First-principles data

r2SCAN meta-GGA run on lithium thallium sulfide (LiTlS₂) in I4̄2d finished: sulfur electric field gradient (Vzz) = -13.2 ×10²¹ V/m², EFG asymmetry parameter η at the S site = 0.62, modulus of the sulfur nuclear quadrupole coupling e²Qq/h = 22.2 MHz, highest-frequency S NQR line = 11.8 MHz
r2SCAN meta-GGA run on cerium zinc silicide (CeZnSi) in P6̄m2 finished: zinc electric field gradient (Vzz) = 2.57 ×10²¹ V/m², EFG asymmetry parameter η at the Zn site = 0.07, modulus of the zinc nuclear quadrupole coupling e²Qq/h = 7.58 MHz, highest-frequency Zn NQR line = 2.27 MHz, silicon electric field gradient (Vzz) = -0.99 ×10²¹ V/m², EFG asymmetry parameter η at the Si site = 0.14
r2SCAN meta-GGA run on yttrium manganese copper germanide (YMnCuGe₂) in I4̄m2 finished: yttrium electric field gradient (Vzz) = 0.31 ×10²¹ V/m², EFG asymmetry parameter η at the Y site = 0.00, manganese electric field gradient (Vzz) = -1.86 ×10²¹ V/m², EFG asymmetry parameter η at the Mn site = 0.00, modulus of the manganese nuclear quadrupole coupling e²Qq/h = 14.9 MHz, highest-frequency Mn NQR line = 4.46 MHz
r2SCAN meta-GGA run on cesium potassium bismuth fluoride (CsKBiF₆) in P3̄1c finished: fluorine electric field gradient (Vzz) = 11.3 ×10²¹ V/m², EFG asymmetry parameter η at the F site = 0.03